r²SCAN predicts that Ba$_6$SrZrB$_6$O$_{18}$ [R$\bar{3}$] has an O 2p PDOS per atom integrated over occupied states of 5.1 and a VBM-referenced center of mass of the occupied O 2p partial DOS of -2.33 eV.

r²SCAN predicts that Pt$_6$Pd$_5$Sc [Immm] has an absorption cross section per unit volume of a small sphere in water from 400 to 700 nm of 14 μm²/μm³ and an absorption cross section per unit volume of a small sphere in water from 700 to 1350 nm of 2.8 μm²/μm³.

r²SCAN predicts that Cu$_3$Ni$_2$Ca [P6/mmm] has a G-modulus of 56.6 GPa, a Young's modulus E of 147 GPa, a Poisson's ratio (μ) of 0.30, a mass density of 6.87 g cm⁻³, a bulk modulus B of 119 GPa and an elastic anisotropy index Aᵁ of 0.16.

r2SCAN shifted to the HSE06 gap gives GdBe2B4O8(BO3) [Pna21] an energy at which direct absorption first reaches 1 per micrometre of 7.29 eV, a theoretical E$_{onset}$ − E$_g$ of 0.24 eV, an energy at which direct absorption first reaches 10 per micrometre of 9.46 eV, an α$_{direct}$ at λ = 589 nm of 0.00 per μm and an ideal PCE at 0.5 μm absorber thickness (direct transitions only) of 0.0 %.

r²SCAN predicts that Pt$_2$RaO$_6$ [P$\bar{3}$1m] has a d$_{NN}$(Pt–O) of 1.98 Å and a d$_{NN}$(Ra–O) of 2.74 Å.

r²SCAN gives CuRu$_2$Y$_3$ [P4/mmm] a density of states at the Fermi level of 0.53 per eV per atom.

r2SCAN+rVV10 gives GeH3Cl [Cmc21] a theoretical energy band gap of 5.09 eV.

r²SCAN predicts that GaNi$_6$Fe$_2$ [C2/m] has a Ga 4p PDOS per atom integrated over occupied states of 2.8 and an E$_F$-referenced center of mass of the occupied Ga 4p partial DOS of -4.34 eV.

r²SCAN predicts that Au$_8$Pd$_4$Ca [I4/mmm] (remark: metallic, and in good metals electrons carry most of the heat) has a K/μ of 3.91, a longitudinal sound velocity of 3.44 km s⁻¹, a v$_t$ of 1.50 km s⁻¹, a Debye sound velocity v$_D$ of 1.70 km s⁻¹, a characteristic Debye temperature Θ of 192 K and a minimum lattice thermal conductivity κ$_{min}$ of 0.52 W/(m·K).

r2SCAN+rVV10 gives the 237Np Mössbauer spectrum of NpSc$_3$K$_3$Te$_8$ [R$\bar{3}$m] a Np isomer shift δ (vs. NpAl$_2$) of 3 mm/s.

r2SCAN+rVV10 predicts that CrPSe$_3$ [P$\bar{1}$] has an absolute difference between majority- and minority-spin VBM energies of 0.26 eV and an energy separation between the spin-up and spin-down conduction band minima of 0.41 eV.

r²SCAN predicts that Al$_4$CoFeY$_2$ [Amm2] has an average QTAIM atomic volume of Y of 16.1 Å^3, an average QTAIM atomic volume of Fe of 26.6 Å^3, an average QTAIM atomic volume of Co of 27.5 Å^3 and an average QTAIM atomic volume of Al of 14.5 Å^3.

r²SCAN gives MnCo3Zn [Cmcm] a plasma energy ħω_p of 4.77 eV, a root mean square (RMS) electron velocity on the Fermi surface of 3.93 ×10⁵ m/s, a ρλ of 11.5 ×10⁻¹⁶ Ω m², a lowest free-carrier plasma energy of 4.42 eV, a highest plasma frequency ω$_p$ in any direction of 5.17 eV and a ρ × λ (best axis) of 9.56 ×10⁻¹⁶ Ω m².

r²SCAN predicts that LaCu3Si [I4mm] has an energy width ΔE of the hyperbolic window of 0.00 eV and a mean imaginary part of the interband dielectric function from 800 to 2500 nm of 31.

r2SCAN+U+rVV10 gives Fe2(NH3)10OCl4·8NH3 [P-1] a C24 of -0.8 GPa, a C25 of 0.4 GPa, a C26 of 2.3 GPa, a C34 of 0.1 GPa, a C35 of 1.1 GPa and a C36 of 1.0 GPa.

r²SCAN gives Sn$_4$Au$_3$PdBa$_2$ [P$\bar{4}$m2] a d$_{NN}$(Au–Sn) of 2.74 Å, a d$_{NN}$(Pd–Sn) of 2.74 Å and a d$_{NN}$(Ba–Pd) of 3.63 Å.